Compound & Functional & Remark & Static dielectric constant \\
\hline
non-crystalline Al27.3Ti5.7Te4.9O62.1 & r2SCAN & a learned potential made the glass & 11.686 \\
amorphous Si58Ba26Zr16 oxide & r2SCAN & a learned potential made the glass & 9.663 \\
amorphous Si₀.₇₃B₀.₂₇Ox & r2SCAN & a learned potential made the glass & 3.624 \\
non-crystalline Ta21.1La10.4O68.5 & r2SCAN & a learned potential made the glass & 17.777 \\